Meep, on r²SCAN+rVV10 with the gap of G0W0@r²SCAN run on TaSb3O8 (P-1, No. 2), gap: G0W0, wavelength: 193, period: 100, width: 30, height: 150 finished: polarization extinction ratio (PER) of the wire grid at 193 nm = 43.1 dB, wire-grid polarizer transmittance at 193 nm = 18 %
Meep, on r²SCAN+rVV10 with the gap of HSE06 run on chalcopyrite AgAlSe2 finished: polarization extinction ratio (PER) of the wire grid at 193 nm = 33.5 dB, wire-grid polarizer transmittance at 193 nm = 25 %
Meep, on r²SCAN run on CdZn2TeIBr3 (P3m1, No. 156) finished: polarization extinction ratio (PER) of the wire grid at 193 nm = 32.9 dB, wire-grid polarizer transmittance at 193 nm = 28 %
Meep, on r²SCAN with the gap of HSE06 run on LiCuFeSnS4 (I-4) finished: polarization extinction ratio (PER) of the wire grid at 193 nm = 38.8 dB, wire-grid polarizer transmittance at 193 nm = 26 %
Meep, on r²SCAN with the gap of HSE06 run on Si7Se12S2 (Ibam, No. 72) finished: polarization extinction ratio (PER) of the wire grid at 193 nm = 31.4 dB, wire-grid polarizer transmittance at 193 nm = 27 %
Meep, on r²SCAN with the gap of G0W0@r²SCAN run on BaBiO2I (Pnma), gap: G0W0, wavelength: 193, period: 100, width: 30, height: 150 finished: polarization extinction ratio (PER) of the wire grid at 193 nm = 37.4 dB, wire-grid polarizer transmittance at 193 nm = 21 %
Meep, on r²SCAN with the gap of HSE06 run on Y2AlTeSeBr5 (C2, No. 5) finished: polarization extinction ratio (PER) of the wire grid at 193 nm = 41.0 dB, wire-grid polarizer transmittance at 193 nm = 29 %
Meep, on r²SCAN with the gap of VASP's r²SCAN run on Nd4Cd15S21 (P31m, No. 157), gap: own, wavelength: 193, period: 100, width: 30, height: 150 finished: polarization extinction ratio (PER) of the wire grid at 193 nm = 35.9 dB, wire-grid polarizer transmittance at 193 nm = 26 %
Meep, on r²SCAN with the gap of HSE06 run on BiScCl6 (P-31c, No. 163) finished: polarization extinction ratio (PER) of the wire grid at 193 nm = 40.8 dB, wire-grid polarizer transmittance at 193 nm = 28 %
Meep, on r²SCAN+D4 run on Li3Se4 (P-6m2, No. 187), gap: HSE06, wavelength: 193, period: 100, width: 30, height: 150 finished: polarization extinction ratio (PER) of the wire grid at 193 nm = 33.7 dB, wire-grid polarizer transmittance at 193 nm = 25 %
Meep, on r²SCAN run on Hf3Bi (I-4, No. 82), gap: HSE06, wavelength: 193, period: 100, width: 30, height: 150 finished: polarization extinction ratio (PER) of the wire grid at 193 nm = 22.5 dB, wire-grid polarizer transmittance at 193 nm = 32 %
Meep, on r²SCAN+D4 run on Hf4C2NCl2 (P-3m1) finished: polarization extinction ratio (PER) of the wire grid at 193 nm = 37.5 dB, wire-grid polarizer transmittance at 193 nm = 24 %
Meep, on r²SCAN run on Gd3RuN4 (Pmmm, No. 47) finished: polarization extinction ratio (PER) of the wire grid at 193 nm = 34.6 dB, wire-grid polarizer transmittance at 193 nm = 26 %
Meep, on r²SCAN with the gap of HSE06 run on CaBi2O4 (C2/c, No. 15) finished: polarization extinction ratio (PER) of the wire grid at 193 nm = 43.0 dB, wire-grid polarizer transmittance at 193 nm = 28 %
Meep, on r²SCAN with the gap of HSE06 run on cubic BP finished: polarization extinction ratio (PER) of the wire grid at 193 nm = 30.2 dB, wire-grid polarizer transmittance at 193 nm = 35 %
Meep, on r²SCAN+rVV10 with the gap of HSE06 run on LiGe3N4 (Imm2, No. 44) finished: polarization extinction ratio (PER) of the wire grid at 193 nm = 29.9 dB, wire-grid polarizer transmittance at 193 nm = 28 %
an index that was given by hand run on orthorhombic ZnSnN2 (Pna21, No. 33), gap: HSE06, wavelength: 193, period: 100, width: 30, height: 150 (remark: with an index that was given by hand) finished: polarization extinction ratio (PER) of the wire grid at 193 nm = 46.1 dB, wire-grid polarizer transmittance at 193 nm = 28 %, optical constant n of the film at a wavelength of 193 nm = 2.24, imaginary part of the film's refractive index at 193 nm = 1.12
Meep, on r²SCAN with the gap of G0W0@r²SCAN run on hexagonal perovskite Ba5Nb4O15, gap: G0W0, wavelength: 193, period: 100, width: 30, height: 150 finished: polarization extinction ratio (PER) of the wire grid at 193 nm = 35.2 dB, wire-grid polarizer transmittance at 193 nm = 20 %
Meep, on r²SCAN with the gap of G0W0@r²SCAN run on ZnAs2Br2 (R-3m), gap: G0W0, wavelength: 193, period: 100, width: 30, height: 150 finished: polarization extinction ratio (PER) of the wire grid at 193 nm = 35.4 dB, wire-grid polarizer transmittance at 193 nm = 24 %
Meep, on r²SCAN with the gap of HSE06 run on Ba3ReN4H (I4/mcm) finished: polarization extinction ratio (PER) of the wire grid at 193 nm = 38.1 dB, wire-grid polarizer transmittance at 193 nm = 26 %
Meep, on r²SCAN with the gap of HSE06 run on CaAgI3 (C2/c) finished: polarization extinction ratio (PER) of the wire grid at 193 nm = 45.3 dB, wire-grid polarizer transmittance at 193 nm = 28 %
Meep, on r²SCAN with the gap of HSE06 run on MgHfS3 (R-3, No. 148) finished: polarization extinction ratio (PER) of the wire grid at 193 nm = 38.5 dB, wire-grid polarizer transmittance at 193 nm = 20 %
Meep, on r²SCAN+rVV10 with the gap of HSE06 run on BiSb3O6 (P21, No. 4) finished: polarization extinction ratio (PER) of the wire grid at 193 nm = 38.3 dB, wire-grid polarizer transmittance at 193 nm = 26 %
Meep, on r²SCAN+rVV10 with the gap of HSE06 run on Li3TaSb8O16 (C222, No. 21) finished: polarization extinction ratio (PER) of the wire grid at 193 nm = 38.4 dB, wire-grid polarizer transmittance at 193 nm = 27 %
Meep, on r²SCAN with the gap of HSE06 run on wolframite-type GaTaO4 finished: polarization extinction ratio (PER) of the wire grid at 193 nm = 21.7 dB, wire-grid polarizer transmittance at 193 nm = 10 %
Meep, on r²SCAN with the gap of HSE06 run on Ca2TeBr2 (P-3m1, No. 164) finished: polarization extinction ratio (PER) of the wire grid at 193 nm = 35.9 dB, wire-grid polarizer transmittance at 193 nm = 25 %
Meep, on r²SCAN+rVV10 with the gap of HSE06 run on InSb3O6 (C2, No. 5) finished: polarization extinction ratio (PER) of the wire grid at 193 nm = 48.6 dB, wire-grid polarizer transmittance at 193 nm = 27 %
Meep, on r²SCAN with the gap of HSE06 run on Pd4O2BrCl3 (Imm2, No. 44) finished: polarization extinction ratio (PER) of the wire grid at 193 nm = 44.5 dB, wire-grid polarizer transmittance at 193 nm = 28 %
Meep, on r²SCAN run on BaRe2O6 (Pbam, No. 55) finished: polarization extinction ratio (PER) of the wire grid at 193 nm = 8.7 dB, wire-grid polarizer transmittance at 193 nm = 50 %
Meep, on r²SCAN run on Ba8Pt3Cu (R-3m, No. 166) finished: polarization extinction ratio (PER) of the wire grid at 193 nm = -0.9 dB, wire-grid polarizer transmittance at 193 nm = 13 %
Meep, on r²SCAN+rVV10 with the gap of HSE06 run on ZnIn4ON4 (Cmc21) finished: polarization extinction ratio (PER) of the wire grid at 193 nm = 45.2 dB, wire-grid polarizer transmittance at 193 nm = 28 %
Meep, on r²SCAN with the gap of HSE06 run on Ni2CrWO8 (Amm2, No. 38) finished: polarization extinction ratio (PER) of the wire grid at 193 nm = 49.7 dB, wire-grid polarizer transmittance at 193 nm = 28 %